First-principles data

Within r2SCAN, Ca2SmIr2 [#12] is found to have a formation energy of -0.49 eV/atom.
Within PBEsol, HfO2: polar orthorhombic HfO2 with 1 Al and 3 H added, and 1 Hf removed, structure 32f306 is found to have an energy from the start of -1.01 eV.
Within r2SCAN+rVV10, Ca2CuCd2P3 [P-6m2] is found to have a volume of 21.1 Å³/atom.
Lu2HfO5 [#44] was studied in r2SCAN, of the electrons alone, at long wavelengths, where its refractive index equals 2.017 and its birefringence equals 0.009.